DFT results

Formula, Space group, System, Functional, Remark, Result
Li₂PbGeCl₆, R3, "neutral Ge-on-Cl antisite defect (site 2 of 2), calculated in a cell of 40 atoms", DD-r²SCANH, doubtful, theoretical maximum gap around the Fermi energy 2.977 eV
gallium aluminum phosphide (GaAl₂P₃), P3m1, "neutral P vacancy defect (next to 4 Al), calculated in a cell of 24 atoms", LDA, "doubtful: the moment doesn't fit the electron count, so bands are partly filled on this k-mesh", theoretical maximum gap around the Fermi energy 0.458 eV; theoretical ε(lowest unoccupied) − ε(highest occupied) 0.000 eV
Cu2ZnBr4, P-42m, "Pb substituting for Cu, 1 in 8", HLE16, -, theoretical maximum gap around the Fermi energy 2.300 eV; theoretical ε(lowest unoccupied) − ε(highest occupied) 0.520 eV
cadmium mercury zinc selenide (CdHgZn₂Se₄), Pmm2, "substitutional Li on the Hg site, site fraction 1/4", PBEsol+D3, -, theoretical maximum gap around the Fermi energy 0.735 eV; theoretical ε(lowest unoccupied) − ε(highest occupied) 0.000 eV
Sn3Si13, Pm, -, HSE12s+SOC, -, theoretical maximum gap around the Fermi energy 0.385 eV; theoretical ε(lowest unoccupied) − ε(highest occupied) 0.385 eV
lithium cadmium aluminum selenide (LiCd₂AlSe₄), I-4, "substitutional Ni on the Al site, site fraction 1/5", HSE06, doubtful, theoretical maximum gap around the Fermi energy 1.436 eV
CaAl₂SiO₆, Cc, "substitutional Zn on the Al site (4-fold site), site fraction 1/8", r2SCAN, -, theoretical maximum gap around the Fermi energy 4.570 eV; theoretical ε(lowest unoccupied) − ε(highest occupied) 0.389 eV
TiSi₄C₅, Cm, "substitutional Al on the Si site (site 4 of 4), site fraction 1/12", PBEsol, -, theoretical maximum gap around the Fermi energy 1.207 eV; theoretical ε(lowest unoccupied) − ε(highest occupied) 0.000 eV
Mg2WO5, Cmcm, "N substituting for O (3-fold site), 1 in 30", SCAN+rVV10, -, theoretical maximum gap around the Fermi energy 2.044 eV; theoretical ε(lowest unoccupied) − ε(highest occupied) 2.044 eV
indium gallium aluminum arsenide (InGa₄Al₂As₇), R3m, "neutral Al-on-As antisite defect (site 1 of 7), calculated in a cell of 42 atoms", r2SCAN, doubtful, theoretical maximum gap around the Fermi energy 0.388 eV
Zr2Sn4S5ClSe6, P3m1, middle pair, HSE06+D3(BJ), -, theoretical maximum gap around the Fermi energy 0.776 eV; theoretical ε(lowest unoccupied) − ε(highest occupied) 0.000 eV
barium calcium cadmium antimonide (BaCaCdSb₂), Cmc2₁, "substitutional Hg on the Cd site, site fraction 1/6", PBE0, -, theoretical maximum gap around the Fermi energy 1.401 eV; theoretical ε(lowest unoccupied) − ε(highest occupied) 1.401 eV